Calculated properties

gaseous TeOF3, name: trifluorooxotellurium / ωB97X-D3(BJ) / Te-O distance 1.906 Å / shortest Te-F distance (center to ligand) 1.852 Å / longest Te-F distance (center to ligand) 1.918 Å / smallest F-Te-F angle 86 degrees / largest F-Te-F angle 157 degrees / smallest F-Te-O angle 80 degrees
gaseous TeOF3⁺, triplet, cation of: trifluorooxotellurium / ωB97X-D3(BJ) (remark: a ground state's spin is unsure) / Te-O distance 2.689 Å / Te-F distance (center to ligand) 1.820 Å / smallest F-Te-F angle 93 degrees / largest F-Te-F angle 96 degrees / smallest F-Te-O angle 75 degrees / largest F-Te-O angle 163 degrees
gaseous TeOBr⁺, singlet, cation of: bromooxotellurium / ωB97X-D3(BJ) / Te-O distance 1.746 Å / Te-Br distance 2.370 Å / Br-Te-O angle 105 degrees
gaseous TeO2F⁻, singlet, anion of: fluorodioxotellurium / ωB97X-D3(BJ) / Te-O distance (center to ligand) 1.798 Å / Te-F distance 1.969 Å / F-Te-O angle 100 degrees / O-Te-O angle 109 degrees
gaseous Te(OMe), name: methoxotellurium / ωB97X-D3(BJ) / Te-O distance 1.937 Å
gaseous TeOF2, name: difluorooxotellurium / ωB97X-D3(BJ) / Te-O distance 1.749 Å / Te-F distance (center to ligand) 1.880 Å / F-Te-F angle 91 degrees / F-Te-O angle 103 degrees
gaseous TeOF4⁻, doublet, anion of: tetrafluorooxotellurium / ωB97X-D3(BJ) / Te-O distance 1.764 Å / Te-F distance (center to ligand) 1.966 Å / smallest F-Te-F angle 88 degrees / largest F-Te-F angle 160 degrees / F-Te-O angle 100 degrees
gaseous Te(OMe)2, name: dimethoxotellurium / ωB97X-D3(BJ) / Te-O distance (center to ligand) 1.938 Å / O-Te-O angle 97 degrees
gaseous TeO2Cl⁻, singlet, anion of: chlorodioxotellurium / ωB97X-D3(BJ) / Te-O distance (center to ligand) 1.796 Å / Te-Cl distance 2.488 Å / Cl-Te-O angle 101 degrees / O-Te-O angle 108 degrees
gaseous Te(OMe)⁺, triplet, cation of: methoxotellurium / ωB97X-D3(BJ) / Te-O distance 1.853 Å